DFT results

With revTPSS, we obtain for Cu1 Rh1 Sn1 Ti1 (F-43m) a volume of 15.1 Å³/atom.

With r2SCAN+D3(BJ), we obtain for F6 Sr1 Th1 (Fm-3m) a volume of 25.1 Å³/atom.

Calculations on Ge1 Pb1 Te4 (I422) (+1% biaxial strain in the (001) plane) with r2SCAN yield a volume of 31.7 Å³/atom.

With r2SCAN, we obtain for In4 N1 Sb3 (Pmm2) a volume of 29.1 Å³/atom.

With r2SCAN+rVV10, we obtain for Co3 Ga1 Sc2 (R-3m) (+0.5% uniaxial strain along [1-100]) a volume of 13.8 Å³/atom.

Calculations on Hg2 Mg2 S1 Se3 (P3m1) (-3% biaxial strain in the (10-10) plane) with HSE06 yield a volume of 26.2 Å³/atom.

With PBEsol, we obtain for Si1 Ti1 V1 (P4/nmm) (-2% uniaxial strain along [100]) a volume of 14.1 Å³/atom.

Calculations on Al1 As2 Ga3 Sb2 (P3m1) (at 4 GPa) with r2SCAN yield a volume of 24.5 Å³/atom.